Simulation summary

| crystal | symmetry | theory | spectral width of the hyperbolic regime [eV] | avg. Im ε_inter for λ from 800 to 2500 nm |
|---|---|---|---|---|
| Ni4Rh5 | I4/mmm | r²SCAN | 0.00 | 77 |